Calculated properties

compound, space group, system, functional, result
tetragonal GaPt2Al, I4/mmm, -, LDA, electronic DOS in a window of about ±0.2 eV centered on the Fermi energy 0.380 states/eV per atom; average Fermi velocity 8.850 10⁵ m/s
rhombohedral NiIrLa2, R3m, -, r²SCAN+rVV10, volume 27.4 Å^3/atom
cubic AlZn3, Pm-3m, -, LDA+SOC, electronic DOS in a window of about ±0.4 eV centered on the Fermi energy 0.276 states/eV per atom
3R-tungsten disulfide, -, "+4.5% biaxial strain in (0001), no Poisson relaxation", LDA, energy difference ΔE with respect to the unstrained lattice 63.08 meV per atom; average in-plane stress (tensile positive) 12.22 GPa